{"formula": "GdCuGe", "sg": "P-6m2", "xc": "r²SCAN", "calculated density [g/cm^3]": 8.18, "decomposition energy (negative if stable) [meV per atom]": 31, "E_coh [eV per atom]": 4.62, "density of states at the Fermi level [per eV per atom]": 0.41}
{"formula": "Ni₂MnO₄", "sg": "Imma, orthorhombic", "xc": "r²SCAN", "formation energy [eV per atom]": -1.43}